Calculated properties

Q: What does TM give for a neutral H interstitial defect (H_i) in Cd4BeSSe4 (space group R3m, No. 160) (40 atoms per supercell, pure elements as reference) (remark: doubtful: it includes the strain energy of another functional's geometry)?
A: The E_f is 1.89 eV.

Q: What does DFT (r2SCAN) give for a neutral Ba vacancy in BaPd2Bi3 (space group R-3m) (24-atom cell, from the pure elements)?
A: The E_f is 3.72 eV.

Task: estimate the PET-OMAD-S (machine-learned potential) result for a neutral Mo-on-W antisite (Mo_W) in ordered Ta3W0.5Mo0.5 (space group I4/mmm, No. 139) (32 atoms per supercell, pure elements as reference).
Answer: E_f -0.24 eV

Q: What does MS0 give for a neutral H interstitial defect (H_i) in TiBaO3 (space group C2/m, No. 12) (30 atoms per supercell, pure elements as reference) (remark: doubtful: it includes the strain energy of another functional's geometry)?
A: The E_f is 0.85 eV.

Task: estimate the DFT (r2SCAN) result for a neutral Si-on-Al antisite in Sc3MnAl3Si2 (space group P31m) (27-atom cell, from the pure elements) (remark: not the ground state).
Answer: E_f 0.12 eV

Q: What does PET-OMAD-S (machine-learned potential) give for a neutral Ge-on-Sn antisite (Ge_Sn) in GeSiCSn (space group I2_12_12_1, No. 24) (32 atoms per supercell, pure elements as reference)?
A: The E_f is -0.28 eV.

Task: estimate the MACE-MPA-0 (machine-learned potential) result for a neutral Ca vacancy (8-fold site) in Ca3Cu2O4Br2 (space group I4/mmm) (33-atom cell, from the pure elements) (remark: doubtful: it includes the strain energy of another functional's geometry).
Answer: E_f 5.78 eV

Task: estimate the hybrid DFT (HSE06) result for a neutral Al-on-Mg antisite (Al_Mg) in Al2InMgSr (space group Imm2, No. 44) (25 atoms per supercell, pure elements as reference) (remark: doubtful: it includes the strain energy of another functional's geometry).
Answer: E_f 0.08 eV

Task: estimate the DFT-PBEsol result for a neutral Y vacancy (10-fold site) in Y4CSn2 (space group I4/mmm) (35-atom cell, from the pure elements).
Answer: E_f 3.72 eV

Q: What does hybrid DFT (HSE06) give for a neutral missing Ge atom (V_Ge) (site 3 of 4) in ordered Sn0.125Ge0.875 (space group P-4m2, No. 115) (germanium-rich, 32 atoms/cell) (remark: doubtful: it includes the strain energy of another functional's geometry)?
A: The E_f is 2.97 eV.

Q: What does DFT (LDA) give for a neutral Y vacancy in La5Y3S8 (space group R-3m) (32-atom cell, from the pure elements) (remark: doubtful: it includes the strain energy of another functional's geometry)?
A: The E_f is 2.66 eV.

Task: estimate the GAM result for a neutral missing Nb atom (V_Nb) in NbTi2Ge2 (space group P4/mbm, No. 127) (40 atoms per supercell, pure elements as reference) (remark: doubtful: it includes the strain energy of another functional's geometry).
Answer: E_f 4.28 eV